Calculated properties

1. BaYAgTe2S [#63]: r2SCAN+rVV10 c_V(298 K) 0.233 J/g·K
2. AgP2Se6 [C2/c]: r2SCAN+rVV10 (remark: without LO-TO splitting) top zone-centre optical mode 447 cm-1
3. Y2HfN3 [#71]: DFT-r2SCAN Drude plasma frequency 5.3 eV, RMS Fermi speed 0.91 ×10⁶ m/s, N(E_F) for both spins 0.17 per eV per atom, Eliashberg coupling constant λ 0.40, electron-phonon coupling parameter for transport 0.47, λ_tr-weighted median phonon energy 44 meV
4. AgGaSiSe4 [#82], at 300 kelvin: r2SCAN+rVV10 phonon thermal conductivity 2.2 W/m·K, lattice thermal conductivity κ_l in the absence of isotopic disorder 2.3 W/m·K, lattice thermal conductivity κ_L for 100 nm grains 1.3 W/m·K, thermal diffusivity α (lattice only) 1.4 mm²/s, isochoric heat capacity Cv 1.58 MJ/(m³ K), anharmonic phonon linewidth as a percentage of phonon frequency (weighted by heat capacity) 1.9